amorphous InGaZnO_x (In/Ga/Zn molar ratio 5/1/3), In atom (neighbours O at 2.11, 2.20, 2.22, 2.25 and 2.32 Å; H at 1.89 Å; nearest metal In at 3.12 Å; 1.89 Å from the defect) at an O vacancy holding two H (charge +2; as one H on metal and a hydroxyl; the missing O was bonded to 3 In and 1 Zn; nearest metals In at 2.0 Å, In at 2.5 Å, In at 2.6 Å, Zn at 2.6 Å and In at 3.6 Å)
functional: LAK on r2SCAN geometries
remark: such values missed their lab check, which had only other elements; a learned potential made the glass
indium-115 quadrupolar coupling C_Q: -193 MHz
quadrupolar asymmetry: 0.50

amorphous InGaZnO_x (In/Ga/Zn molar ratio 4/2/3), In atom (bonded to 6 O at 2.12 to 2.38 Å), melt-quench model no. 2, without defects
functional: DFT (r2SCAN)
remark: such values missed their lab check, which had only other elements; a learned potential made the glass; the sign means little, as η is near 1
indium-115 quadrupolar coupling C_Q: 181 MHz
quadrupolar asymmetry: 0.90

amorphous InGaZnO_x (In/Ga/Zn molar ratio 3/2/1), In atom (bonded to 6 O; 2.71 Å from the defect) at interstitial H (charge -1; as a hydroxyl; nearest metals Zn at 2.3 Å, Ga at 2.5 Å, In at 2.7 Å, In at 2.7 Å and In at 2.7 Å)
functional: DFT (r2SCAN)
remark: such values missed their lab check, which had only other elements; a learned potential made the glass; it may ionize in a larger cell; metals trap two of the electrons, and in HSE06 such forms are almost never as stable as charge +1; includes a lasting rearrangement of the glass
indium-115 quadrupolar coupling C_Q: 121 MHz
quadrupolar asymmetry: 0.46

amorphous oxide of In and Ga in the atomic ratio 3:1, In atom (bonded to 5 O at 2.08 to 2.31 Å), melt-quench model no. 3, without defects
functional: LAK on r2SCAN geometries
remark: such values missed their lab check, which had only other elements; a learned potential made the glass
indium-115 quadrupolar coupling C_Q: -303 MHz

amorphous InGaZnO_x (In/Ga/Zn molar ratio 2/1/1), In atom (bonded to 6 O; 2.69 Å from the defect) at interstitial H (charge -1; as a hydroxyl; nearest metals In at 2.6 Å, In at 2.7 Å, Zn at 2.8 Å, Ga at 2.8 Å and Zn at 3.2 Å)
functional: LAK on r2SCAN geometries
remark: such values missed their lab check, which had only other elements; a learned potential made the glass; it may ionize in a larger cell; metals trap two of the electrons, and in HSE06 such forms are almost never as stable as charge +1
indium-115 quadrupolar coupling C_Q: 286 MHz

InGaZnO$_4$ quenched into the amorphous state at 3 K ps⁻¹, In atom (bonded to 6 O; 3.94 Å from the defect) at an O vacancy holding one H (charge +1; as H on metal; the missing O was bonded to 1 Ga and 2 Zn; nearest metals Ga at 1.5 Å, Zn at 2.0 Å, Zn at 2.6 Å, Ga at 2.9 Å and Ga at 2.9 Å)
functional: LAK on r2SCAN geometries
remark: such values missed their lab check, which had only other elements; a learned potential made the glass; includes a lasting rearrangement of the glass
indium-115 quadrupolar coupling C_Q: -252 MHz

amorphous In-Ga-Zn oxide (In:Ga:Zn = 3:1:1), In atom (bonded to 5 O; 2.19 Å from the defect) at an O vacancy (charge +2; the missing O was bonded to 2 In and 1 Ga; nearest metals Ga at 1.9 Å, In at 2.2 Å, In at 2.2 Å, In at 3.4 Å and In at 3.8 Å)
functional: DFT (r2SCAN)
remark: such values missed their lab check, which had only other elements; a learned potential made the glass; includes a lasting rearrangement of the glass
indium-115 quadrupolar coupling C_Q: -97 MHz
quadrupolar asymmetry: 0.80

amorphous InGaZnO_x (In/Ga/Zn molar ratio 2/3/1), In atom (bonded to 6 O; 3.18 Å from the defect) at interstitial H (charge +1; as a hydroxyl; nearest metals Ga at 2.4 Å, Ga at 2.5 Å, Ga at 2.8 Å, Ga at 2.8 Å and In at 3.2 Å)
functional: DFT (r2SCAN)
remark: such values missed their lab check, which had only other elements; a learned potential made the glass
indium-115 quadrupolar coupling C_Q: -175 MHz
quadrupolar asymmetry: 0.55

amorphous InGaZnO_x (In/Ga/Zn molar ratio 3/1/2), In atom (bonded to 6 O at 2.05 to 2.36 Å), melt-quench model no. 2, without defects
functional: DFT (r2SCAN)
remark: such values missed their lab check, which had only other elements; a learned potential made the glass
indium-115 quadrupolar coupling C_Q: -232 MHz
quadrupolar asymmetry: 0.82

amorphous In-Ga-Zn oxide (In:Ga:Zn = 10:1:1), In atom (bonded to 5 O at 2.07 to 2.27 Å), defect-free, quenched sample 3
functional: LAK on r2SCAN geometries
remark: such values missed their lab check, which had only other elements; a learned potential made the glass; the sign means little, as η is near 1
indium-115 quadrupolar coupling C_Q: -280 MHz

amorphous In2O3, In atom (bonded to 6 O at 2.08 to 2.38 Å), defect-free, quenched sample 3
functional: LAK on r2SCAN geometries
remark: such values missed their lab check, which had only other elements; a learned potential made the glass
indium-115 quadrupolar coupling C_Q: -120 MHz

amorphous In-Ga-Zn oxide (In:Ga:Zn = 1:1:2), In atom (bonded to 5 O; 3.41 Å from the defect) at interstitial H (charge +1; as a hydroxyl; nearest metals Zn at 2.5 Å, Zn at 2.6 Å, Zn at 2.6 Å, Zn at 2.9 Å and Zn at 3.0 Å)
functional: LAK on r2SCAN geometries
remark: such values missed their lab check, which had only other elements; a learned potential made the glass; includes a lasting rearrangement of the glass
indium-115 quadrupolar coupling C_Q: -258 MHz